interstitial H near the Si(001)/SiO2 interface, depth 1.2 Å in Si (interface 1), bonded to 2 Si in charge state +1 and to 1 Si in charge state -1 by DFT-r2SCAN (remark: one site in one model; shallow levels aren't counted) => stable charge state q for EF = EV (Si) 1 e, q(EF = EC), Si -1 e